Computed values

According to r²SCAN, Tl2HgBr4 in C2/m has an energy of formation of -0.90 eV per atom.
At the rev-vdW-DF2 level, a neutral missing sulfur atom (v_S) (site 3 of 3) in Mo4S3Se3Te2 in Cm (24-atom cell, from the pure elements) (remark: doubtful: it relaxed to a cell whose proportions differ from the given one's by over 8%) shows a defect formation energy of 3.46 eV.